First-principles data

- isolated Y atom on a suspended pristine 1H-MoTe2 monolayer: r²SCAN+rVV10 (remark: not checked against measurements; assumes that the spin changes freely) out-of-plane migration barrier through the layer, starting at the deepest site 2.13 eV
- isolated system of one neutral fluorine atom and one neutral arsenic atom, collision: head-on, energy: CM frame, electronic state: lowest found: scalar-relativistic ωB97M-V (remark: not checked against measurements) distance of closest approach r_0 at E = 1000 eV 0.4193 Å, distance of closest approach r_0 at E = 3000 eV 0.2736 Å
- Ta3N5 (Cmcm), interstitial Li: DD-RSH-CAM (remark: a lower state may be missing; this method missed its lab check) highest stable defect charge state 1 e, lowest stable charge state 0.00 e
- a-Si3N4 surface bearing 4.3 NH2 groups and 4.3 NH groups per nm², reaction N-H* + Ru(tmm)(CO)3 → N-Ru(CO)3(tmm·H)* (Ru(tmm)(CO)3 = tricarbonyl(trimethylenemethane)ruthenium) at a full inhibitor layer of butylamine (bound by BuNH2 → C4H11N*; 1.7 per nm²), 1.16 nm² surface unit cell, gas-phase pressure of 10 Pa: transition-state theory on r²SCAN+rVV10 (remark: not checked against measurements; a higher saddle may lie on the way; an unconfirmed saddle; its edge-sharing tetrahedra may be unusually reactive; one patch of a glass that a learned potential made; the slab has a lower form; with estimated vibrations) Arrhenius activation energy of the reaction from the adsorbed state at 250 °C 1.25 eV, base-10 logarithm of the Arrhenius A factor for reaction from the adsorbed precursor state in s⁻¹ at 250 °C 12.3, log10[k(250 °C)/s⁻¹] for the adsorbed precursor state reacting 0.3, log₁₀ of the forward reaction rate per surface site (s⁻¹) at 250 °C, back reaction ignored -6.7
- gas-phase insertion pathway from TiBr4 + SiH2 to Ti(SiH2Br)Br3: PBE0-D3(BJ)//ωB97X-D3(BJ) (remark: the same calculation in ωB97M-V missed its lab check on transition metals' reaction enthalpies) ΔH of reaction at 298 K -175.0 kJ mol⁻¹
- AlCl2F* → AlCl2* + F* on the Al-terminated Al3Ti(110) surface: optB88-vdW//rev-vdW-DF2 (remark: the same calculation in rev-vdW-DF2 missed its lab check) barrier height from the adsorbed reactant to the transition state 0.62 eV, TS energy vs. gas-phase reactant -1.52 eV
- surface reaction Al(N(CH3)2)_ad → Al_ad + N(CH3)2_ad on the (110) facet of Mo: RPBE//rev-vdW-DF2 (remark: this method puts whole depositions too far uphill) Δ_rE for separately adsorbed species -0.04 eV
- gaseous WCl5, 10 Pa in N2 diluent (100 Pa): ωB97M(2)//PBE0-D3(BJ) (remark: not checked against measurements; spin-orbit coupling is treated only roughly; a ground state's spin is unsure) log10 of the equilibrium share of formula units existing as monomer at 100 °C 0.0, log10 of the equilibrium share of formula units existing as monomer at 200 °C 0.0, log10 of the equilibrium share of formula units existing as monomer at 300 °C 0.0, log10 of the equilibrium share of formula units existing as monomer at 400 °C 0.0
- C solute at the (20-21)[1-210] symmetrical tilt grain boundary in hcp Ru, Γ = 1/0.72 atoms/nm²: PBEsol (remark: only its sign in r2SCAN was checked against measurements) Δ(2γ_int) per solute atom in the Rice-Wang model, solute in the as-cleaved position (negative = embrittling) 0.09 eV
- gas-phase reaction BiCl2(hmds) → BiCl2 + hmds, hmds: bis(trimethylsilyl)amido: a collision-limit estimate on CCSD(T)//PBE0-D3(BJ) (remark: not checked against measurements) upper limit of log10 k∞ (k∞ in s⁻¹) at 200 °C -9.2, upper limit of log10 k∞ (k∞ in s⁻¹) at 300 °C -4.0, upper limit of log10 k∞ (k∞ in s⁻¹) at 400 °C -0.3
- aqueous cleavage of the Si-N bond of SiCl(OH)2-NHSiH3 (a cluster model of nitride with leftover Cl) by HF, associative pathway, 3 additional explicit waters, etchant concentration 1 mol/L: LC-ωPBE-D3(BJ)/SMD//B3LYP-D4 (remark: this method missed its lab check; in ωB97M-V/SMD it lies below a neighboring minimum, so is no barrier from that side) ΔG of TS2 vs. separated reactants (H transfer, 25 °C) 11.0 kJ mol⁻¹
- non-crystalline Ga-Zn oxide of metal composition Ga:Zn = 2:1, O atom (bonded to 3 Ga; 3.49 Å from the defect) at an O vacancy (charge +2; the missing O was bonded to 2 Ga and 1 Zn; nearest metals Zn at 2.6 Å, Ga at 2.9 Å, Ga at 3.0 Å, Ga at 3.1 Å and Ga at 3.2 Å): HSE06 on r²SCAN geometries (remark: such values missed their lab check; a learned potential made the glass) ¹⁷O quadrupolar coupling constant C_Q 4.53 MHz
- Gd-doped m-ZrO2 (P21/c), 6.25 cat% Gd, with 1.56% compensating O vacancies, ε_xx = ε_yy = -1% referred to the polar phase's (001) plane, this phase's own lowest-energy orientation, one SQS realization, Zr30Gd2O63: r²SCAN+rVV10 average Bader charge per Gd atom 2.19 e, average Bader charge per Zr atom 2.67 e, average Bader charge per O atom -1.34 e
- Si(111) with a full layer of H, one on each top Si atom, etch step (*Si)SiH2F → *SiF + SiH2(g) (SiH2 leaving), cell area 1.15 nm²: ωB97M-V//r²SCAN+rVV10 with a CCSD(T) cluster correction (remark: r2SCAN+rVV10 missed its lab check on barriers; a structure isn't fully relaxed; the products lie above the transition state; the saddle covers only part of the step) E_a,overall (largest rise from any state to a later one, incl. desorption) 2.89 eV
- gas-phase reaction Al(NMe2)2(OH) → Al(NMe2)2 + OH: ωB97M(2)//PBE0-D3(BJ) (remark: not checked against measurements) enthalpy of bond dissociation at 298 K 539.1 kJ mol⁻¹
- gaseous CF2CO: PBE0-D3(BJ) dipole moment μ 0.07 D, highest occupied molecular orbital (HOMO) level -7.00 eV, calculated ΔE_HOMO-LUMO 4.38 eV, zero-point vibrational energy 47.6 kJ mol⁻¹, molar entropy in the standard state at 298 K 288 J/(mol K)
- isolated system of one neutral beryllium atom and one neutral tellurium atom, lowest-lying state found, classical elastic scattering, repulsive part of the interaction, vs. relative kinetic energy: scalar-relativistic LDA (remark: not checked against measurements) σ_m at 100 eV 2.52 Å², σ_m at 300 eV 1.37 Å², σ_m at 1000 eV 0.610 Å², σ_m at 3000 eV 0.251 Å²
- bare Ru(0001) versus amorphous Si3N4 with 4.3 NH2 and 4.3 NH per nm², initial uptake of bis(ethylcyclopentadienyl)ruthenium after the inhibitor benzaldehyde (100 Pa; a layer with a one-molecule gap in each cell wherever it stays), precursor at 10 Pa: transition-state theory on r²SCAN+rVV10 (no better than guessing on published processes) (remark: this method missed its lab check on sticking probabilities; first steps on ideal surfaces, not a film's selectivity; one patch of a glass that a learned potential made; the slab has a lower form; this approach missed its lab check on selectivity; uptake on Ru(0001) may be too high; uptake on Si3N4 is rough) base-10 logarithm of the uptake rate on Ru(0001) relative to Si3N4 at 150 °C 24.2, base-10 logarithm of the uptake rate on Ru(0001) relative to Si3N4 at 250 °C 20.6, base-10 logarithm of the uptake rate on Ru(0001) relative to Si3N4 at 350 °C 18.1
- (Al, Ta) co-doped rutile TiO2 with 1 Al and 1 Ta on Ti sites in 8 formula units, (110) film commensurately strained to a RuO2 substrate, minimum-energy configuration among those examined, Cm symmetry, ideal rutile axes ordered a ≤ b: r²SCAN+rVV10 (remark: not checked against measurements; for one orientation of the dopants; from finite fields, so perhaps 2-3% low) clamped-ion permittivity ε_∞,a 5.72, ε^∞_bb 5.72, optical-frequency dielectric constant for E ∥ c 6.49
- the gas-phase dissociative electron attachment e⁻ + Ga(NH2) → Ga⁻ + NH2: ωB97M-V//ωB97X-D3(BJ) (remark: not checked against measurements; an atom's spin-orbit lowering may be too small) minimum energy thermochemically required for the reaction at 0 K 3.49 eV
- gas-phase reaction Sn(NMe2)(OH)3 → Sn(NMe2)(OH)2 + OH: PBE0-D3(BJ) (remark: not checked against measurements) enthalpy of bond dissociation at 298 K 334.7 kJ mol⁻¹, entropy change of the reaction at 298 K and 1 bar 155 J/(mol K)
- HfCp2Me2 adsorbed on 4H-SiC(0001), with one OH on each top Si atom, molecular adsorbate, areal density 1.02 nm⁻²: r²SCAN+rVV10 (remark: not checked against measurements; an idealized termination) adsorption energy (negative if bound) -0.65 eV
- gaseous Al(SMe)3: PBE0-D3(BJ) Al-S internuclear separation (center-ligand) 2.173 Å, q_IAO of the central Al 0.71 e, q(Al) of the central atom from Bader analysis 2.25 e
- wurtzite Al0.75Sc0.25N in which Zn replaces 8.33% of the cations and O replaces 8.33% of the anions, fully relaxed, one Al32Sc12Zn4N44O4 SQS, uniform switching through the layered hexagonal (P6_3/mmc) structure: PBEsol (remark: the same calculation in r2SCAN+rVV10 missed its lab check; real films switch at far lower fields) forward intrinsic coercive field (maximum-slope estimate from the switching path) 13.9 MV/cm, intrinsic E_c from the steepest slope of the path (backward) 12.9 MV/cm
- aqueous-phase ligand substitution [Sn(H2O)5]²⁺ + C2O4²⁻ → [Sn(C2O4)(H2O)2] + 3 H2O, ligand, in any protonation state: oxalate: r²SCAN-D4/SMD//B3LYP-D4 with 12 explicit outer waters (remark: the same calculation in ωB97M-V/SMD missed its lab check; the method's mean absolute error on like measurements is 1.9 log units) log10 of the stability constant at 25 °C 5.5
- substitutional Ni at the Ta site 1.3 Å below the Al-terminated Al3Ta(110) surface: RPBE on rescaled rev-vdW-DF2 geometries (remark: the same calculation in rev-vdW-DF2 missed its lab check on pure metals) energy of substituting an atom from ferromagnetic solid nickel for tantalum, with the removed atom going to solid tantalum 0.99 eV, segregation energy ΔE_seg referenced to a like site 4.0 Å beneath the surface (negative values favour this site) 0.24 eV
- gas-phase dissociative ionization e⁻ + Hf(iPr)(OMe)3 → Hf(OMe)3⁺ + iPr + 2 e⁻: ωB97M-V//ωB97X-D3(BJ) (remark: not checked against measurements) minimum energy thermochemically required for the reaction at 0 K 8.93 eV
- Ir(111) with a quarter monolayer of O adsorbed at fcc hollows in a (2×2) pattern, surface O atom (bonded to H and 2 Ir; donating an H bond to O; 0.4 Å above the adsorbate-free surface's top heavy atom) beside reacted CF3COOH (split into C2F3O2 (on Ir) and H (on O)), areal coverage of 0.98 per square nanometer: r²SCAN+rVV10 (remark: other products may be lower) r(O-H) 0.97 Å, length of the shortest oxygen–iridium bond 2.12 Å, largest bonded O–Ir distance 2.14 Å, H···acceptor distance of the hydrogen bond donated to O 1.89 Å
- amorphous In-Ga-Zn oxide (In:Ga:Zn = 2:1:1), O atom (bonded to 2 In and 2 Ga; 2.95 Å from the defect) at an O vacancy (charge 0; the missing O was bonded to 2 Ga and 1 Zn; nearest metals Ga at 1.4 Å, Ga at 1.5 Å, Zn at 2.1 Å, Ga at 2.8 Å and Ga at 3.7 Å): r²SCAN (remark: not checked against measurements; a learned potential made the glass; with the core hole its sign may differ) O 1s BE shift (initial state only) vs. mean O BE of the defect-free film 0.59 eV, O 1s binding energy shift in the initial-state approximation, relative to the same atom without the defect -0.31 eV
- wurtzite AlN with Hf on 6.25% of the cation sites and compensating vacancies on 2.08% of the cation sites, (0001) film at -2% biaxial strain, one quasi-random Al44Hf3N48 cell: r²SCAN (remark: not checked against measurements) κ_⊥ (static, perpendicular to c, fixed strain) 8.05, ε_33^S (static) 9.64
- Ca-doped polar orthorhombic ZrO2 (Pca2₁) with Ca on 3.12% of cation sites and charge-compensating vacancies on 1.56% of O sites, film orientation (111), biaxial strain -1%, one Zr31CaO63 SQS, switching path: uniform, polar ↔ spacer layer swap: r²SCAN (remark: not checked against measurements) switching barrier E_b 40.3 meV per formula unit, relative energy of the reversed state (initial state = 0, dopants not redistributed) 22.0 meV per formula unit, c-axis spontaneous polarization, half the polarization change on switching 48.8 μC cm⁻²
- In-Ta co-doped m-HfO2 (P21/c), 12.5 cat% In and 12.5 cat% Ta, cell and ions relaxed to zero stress, single Hf24In4Ta4O64 SQS cell: HSE06 (remark: not checked against measurements) calculated E_g (counting any defect levels) 5.03 eV